Simulation summary

crystal, symmetry, system, theory, ionisation energy by HSE06 [eV], electron affinity by HSE06 [eV]
monoclinic Zn2TeI3, "P21/c, #14", "(10-2) face, against: TiO2", "HSE06, as a correction to r²SCAN+rVV10", 6.85, 4.03